First-principles data

| formula | space group | system | method | remark | surface energy γ [J/m²] |
|---|---|---|---|---|---|
| CsAsH2(010) | No. 8 | 8.9 Å film | r2SCAN | - | 0.17 |
| SnZrBr6 | R-3 | (11-20) surface, 17.1 Å film | PET-OMat-S (machine-learned potential) | - | 0.08 |
| Ca2PtAu(010) | No. 38 | 7.8 Å film | HSE12s | doubtful: it includes the strain energy of another functional's geometry | 0.86 |
| NaSO2Br(010) | No. 11 | 5.5 Å film | LDA | doubtful: it includes the strain energy of another functional's geometry | 0.23 |
| TiMnO4(001) | No. 13 | 7.3 Å film | LDA+U+SOC | not the ground state; doubtful: it includes the strain energy of another functional's geometry | 1.90 |
| Cs3ReO4(100) | No. 121 | 16.8 Å film | MS-B86bl | doubtful: it includes the strain energy of another functional's geometry | 0.19 |
| Ba2PtPdGa6 | R-3m | (11-20) surface, 9.8 Å film | r2SCAN | doubtful: the cell's symmetry or starting geometry may have kept it from a lower structure | 0.83 |
| U2N2Te | I4/mmm | (101) surface, 7.3 Å film | PBEsol+D3(BJ)-ATM | - | 1.85 |
| Y8ZnAl2(100) | No. 12 | 8.8 Å film | HISS | doubtful: it includes the strain energy of another functional's geometry | 1.25 |
| NbFeNiGa | I-4m2 | (100) surface, 5.8 Å film | r2SCAN | - | 2.47 |
| Cd5S4Se(100) | No. 82 | 9.3 Å film | r2SCAN | - | 0.80 |
| BaSrSbI(11-20) | No. 160 | 9.8 Å film | MS1 | doubtful: it includes the strain energy of another functional's geometry | 0.49 |